r²SCAN run on monoclinic VTi5C4 (No. 12) finished: theoretical density = 4.80 g/cm³, energy relative to competing phases = 108 meV per atom, atomization energy per atom = 6.61 eV/atom, density of states at the Fermi level = 0.66 per eV per atom
linear response in r²SCAN run on tetragonal pentaniobium trisilicide (No. 140) finished: electron-phonon interaction constant λ = 0.49
r²SCAN run on tetragonal Ca2GeN2 (No. 135) finished: heat of formation = -0.97 eV/atom
r²SCAN run on trigonal erbium oxysulphide (No. 164) finished: theoretical density = 8.39 g/cm³, energy relative to competing phases = -108 meV per atom [measured: density = 8.16 g/cm³ (X-ray)]
PBEsol run on rhombohedral RuFe4Si5 (11-20) (No. 166), spin-paired calculation finished: work function = 5.03 eV
r²SCAN run on LaScSb2 (R-3m), (10-14) surface finished: surface energy γ = 0.55 J/m²
r²SCAN run on tetragonal PdHo2BaO5 (No. 127), temperature: 300 finished: LTC in the direction of easiest heat flow at 300 K from the phonon Boltzmann equation at the r2SCAN level = 3.82 W/m·K, κL (avg., isotopically pure, 300 K, r2SCAN-BTE) = 3.17 W/m·K, 4-phonon to total scattering rate ratio for heat-carrying modes (phonon BTE, r2SCAN, 300 K) = 8.0 %, mean free path above which phonons carry half of the heat at 300 K (Boltzmann transport, r²SCAN) = 10.2 nm, aa component of the lattice thermal conductivity tensor at 300 K (BTE with r2SCAN force constants) = 2.83 W/m·K, b-axis lattice thermal conductivity at 300 K from the Boltzmann transport equation with r2SCAN = 2.83 W/m·K
r²SCAN run on K2Pt2Ge (Immm) finished: e-ph-limited resistivity at 300 K, minimised over current direction = 13.15 μΩ-cm, ρ_max/ρ_min over crystal directions = 35.73, ρph(77 K) from Ziman's formula with r2SCAN = 5.42 μΩ-cm, phonon-limited (1/ρ)(dρ/dT) at T = 300 K from r2SCAN = 0.343 % per K, r2SCAN Drude scattering time τ at 300 K = 7.5 fs, Drude plasma frequency calculated with r2SCAN = 5.07 eV
HSE06 run on Be2AlPN4 (I-42m) finished: heat of formation = -1.21 eV/atom
r²SCAN run on WMoI4 (Cmc21), temperature: 600, carriers: holes, doping: 19 finished: AMSET peak σS² along the most favorable axis divided by σS² along the least favorable axis at equal p-type doping and 600 K = 1.4, maximum p-type thermoelectric figure of merit at 600 K (assumed κL) = 0.04, DP constant for holes = 0.6 eV, optical dielectric constant (AMSET input) = 5.1, low-frequency dielectric constant used as input to AMSET = 5.7, effective polar optical phonon energy = 16 meV
r²SCAN, for one domain at 0 K run on hexagonal SrLiAsO4 (No. 173) finished: absolute c-axis piezoelectric strain coefficient d33 = 1.5 pC/N
HSE06 run on chalcopyrite lithium indium disulfide (No. 122) finished: calculated min. direct gap = 3.27 eV [measured: LiInS2 (Pna21): band gap = 3.59 eV (298 K)]
strained cells' stresses (r²SCAN+rVV10) run on hexagonal ordered W0.5Mo0.5Te2 (No. 187), temperature: 900, bands: hse06, carriers: electrons, doping: 19 finished: longitudinal elastic constant supplied to AMSET = 81 GPa
r²SCAN+rVV10 run on monoclinic SmK3I6 (No. 14) finished: theoretical density = 3.95 g/cm³, energy relative to competing phases = 20 meV per atom
HSE06 run on rhombohedral Sn3PtSe4S4 (No. 166) finished: calculated bandgap energy = 0.78 eV
r²SCAN run on hexagonal W2MgC3 (No. 194) finished: magnetic moment = 0.00 μB per atom
r²SCAN+rVV10 run on monoclinic Bi6SnSb2Se (No. 5) finished: visible light transmission (VLT) at 10 nm film thickness = 13 %, plasmonic quality factor −ε1/ε2 at 633 nm = 0.69, power reflection coefficient at 633 nm = 81 %, polarization contrast in reflectance at 633 nm = 15 points, average interband ε2 from 800 to 2500 nm = 101.8, volume-normalized absorption cross-section of a small spherical particle in water, averaged over λ = 700–1350 nm = 1.3 μm² per μm³
r²SCAN run on Pd12P2H5 (P4mm) finished: heat of formation = -0.25 eV/atom
PBEsol run on cubic CuMgGe (No. 216) finished: theoretical density = 5.29 g/cm³, density of states at the Fermi level = 0.34 per eV per atom
HSE06 run on monoclinic CsOF8P (No. 14) finished: calculated min. direct gap = 6.27 eV
r²SCAN run on TbReCo (P3m1) (remark: 4f levels left out) finished: calculated bandgap energy = 0.00 eV
HSE06 run on tetragonal InPt2Hf2Sb (No. 122) finished: calculated min. direct gap = 1.18 eV
r²SCAN run on orthorhombic Li2ZnAl2C5N10 (0 0 1) (No. 21) (remark: may be polar) finished: surface energy γ = 0.85 J/m²
r²SCAN+rVV10 run on tetragonal ordered BeTe0.5Se0.5 (No. 115) finished: heat of formation = -0.66 eV/atom
r²SCAN+rVV10 run on tetragonal BiCa2 (No. 139) finished: K0 = 36 GPa
r²SCAN run on orthorhombic SnCdCuRb4Sb (No. 51) finished: theoretical density = 4.02 g/cm³, energy relative to competing phases = 46 meV per atom, atomization energy per atom = 2.05 eV/atom
HSE06 run on orthorhombic WMg2CaN4 (No. 31) finished: calculated min. direct gap = 4.61 eV, calculated Eg^SOC = 4.39 eV
r²SCAN+rVV10 run on HgIn2Se2 (P-3m1) (remark: with spin-orbit coupling) finished: energy relative to competing phases = 53 meV per atom
phonons alone in r²SCAN, at 300 K run on C40 TiSi2 (P6222), spin-orbit: if heavy finished: intrinsic (phonon-limited) resistivity ρe-ph at T = 300 K (r²SCAN plus SOC correction, if any) = 13.69 μΩ-cm, conduction-electron mean free path at 300 K calculated with r2SCAN plus any correction for spin-orbit interaction = 9.7 nm
r²SCAN run on hexagonal CoFe3Ta2 (No. 194) finished: calculated bandgap energy = 0.00 eV
Boltzmann equation in r²SCAN run on rhombohedral PtMgO3 (No. 161), temperature: 500, grain: 100 finished: Tr(κL)/3 at 500 K from DFT (r2SCAN) and the Boltzmann transport equation = 20.13 W/m·K, 500 K lattice thermal conductivity (LTC) in the lowest-κ direction from r2SCAN Boltzmann transport calculations = 18.65 W/m·K, ratio of maximum to minimum directional lattice thermal conductivity at 500 K from the Boltzmann transport equation with the r2SCAN functional = 1.24, average frequency-normalised phonon linewidth at 500 K (Boltzmann transport, r2SCAN) = 1.09 %, Wigner coherence term as a fraction of the total lattice thermal conductivity at 500 K (r2SCAN, Boltzmann transport) = 1.55 %, isotropically averaged lattice contribution to the thermal conductivity at 500 K for a crystallite size of 100 nm (Boltzmann equation, r2SCAN functional) = 11.34 W/m·K
HSE06 run on orthorhombic ClF8P (No. 54) finished: calculated min. direct gap = 5.50 eV